| crystal | space group | case | functional | remark | result |
|---|---|---|---|---|---|
| InSiGe2C3N | Pm | - | PBEsol | - | minimum optical phonon frequency ω_min at the Γ point (imaginary modes negative) 120.4 cm⁻¹; ε∞ (isotropic average) 7.745; mean long-wavelength refractive index 2.783 |
| Ag2Sb2MnSe6 | C2 | C2 order with 67% unlike pairs | EV93 | - | net magnetization 0.35 μB per atom |
| NiCr2S4 | C2/m | - | PBEsol | - | formation enthalpy -0.65 eV atom⁻¹ |
| Ga5Ni2Sr | Immm, #71 | - | HSE12s | - | cell volume per atom 17.2 A^3/atom |
| As3Mg4Rb | P4/mmm, #123 | lattice fixed to that of RbMg4Sb3 | PBEsol+D3(BJ) | - | me* 0.11 m₀ |
| MnAl2 | P4/mmm | - | PBEsol | - | cell volume per atom 15.6 A^3/atom |
| AlCd3Ni4 | I4/mmm, #139 | lattice fixed to that of Pd4Cd3Al | PBEsol | doubtful | K0 61 GPa |
| ZrVCu2Si4 | P4mm | - | PBEsol | - | minimum optical phonon frequency ω_min at the Γ point (imaginary modes negative) 142.9 cm⁻¹ |
| Cl6GeSr | R-3m, #166 | - | r2SCANh | - | calculated minimum direct energy gap 2.920 eV |
| GeLu2Se | R-3m, #166 | lattice fixed to that of Lu2SiSe | r2SCAN+D3(BJ)-ATM | - | mean density of states in a window of roughly ±0.2 eV centred on EF 0.148 states/eV per atom |
| Hf3NiO | Cmcm, #63 | - | r2SCAN | - | mean density of states in a window of roughly ±0.2 eV centred on EF 0.626 states/eV per atom; GH 87.87 GPa; E_Hill 226.4 GPa; Voigt-Reuss-Hill Poisson ratio ν_VRH 0.288; polycrystalline longitudinal sound velocity 4.740 km s⁻¹; transverse wave speed cT in a polycrystalline solid 2.586 km s⁻¹ |
| Au2SnSb2 | R-3m | -3% biaxial strain in the (0001) plane | HSE06 | - | calculated band gap 0.00 eV |
| InGa6P4Sb3 | Cm | +1% uniaxial strain along [010] | SevenNet-l3i5 (machine-learned potential) | - | cell volume per atom 25.2 A^3/atom |
| Ge3Si3C2 | Pm | +1.5% biaxial strain in the (001) plane, other dimensions held | PBEsol | - | mean density of states in a window of roughly ±0.2 eV centred on EF 0.196 states/eV per atom; strain energy Es 5.093 meV/atom; mean in-plane normal stress in the tension-positive convention 3.596 GPa |
| BaHgSnSr | F-43m, #216 | - | BEEF-vdW | - | formation enthalpy -0.63 eV atom⁻¹ |
| Ni2B | I4/mcm | +1% uniaxial strain along [001] | AM05 | - | mean density of states in a window of roughly ±0.2 eV centred on EF 0.604 states/eV per atom |
| AgAlF6 | R-3, #148 | - | HLE17 | doubtful: the average over energy may be far from the value at the Fermi level itself, and can even change the other way | mean density of states in a window of roughly ±0.2 eV centred on EF 1.335 states/eV per atom |
| Sr2CoPd3Ga4 | P-4m2 | - | PET-OMat-S (machine-learned potential) | - | cell volume per atom 19.9 A^3/atom |
| Hf5Pt3 | P4/mmm, #123 | - | r2SCAN | - | cell volume per atom 19.0 A^3/atom |
| Co2FePd | P4/nmm, #129 | - | PBEsol | - | cell volume per atom 11.8 A^3/atom |
| Hg2Al3 | P-3m1 | - | PET-OMAD-S (machine-learned potential) | - | formation enthalpy 0.14 eV atom⁻¹ |
| PdZn2 | C2/m, #12 | - | MACE-MPA-0 (machine-learned potential) | - | formation enthalpy -0.42 eV atom⁻¹ |
| Al7Ti3 | C2/m, #12 | -3.6% (001) biaxial strain, out-of-plane dimension fixed | OFR2 | - | mean density of states in a window of roughly ±0.2 eV centred on EF 0.448 states/eV per atom |
| Sr4TiCoO8 | Cmmm | at 12 GPa | vdW-DF-C09 | - | net magnetization 0.07 μB per atom |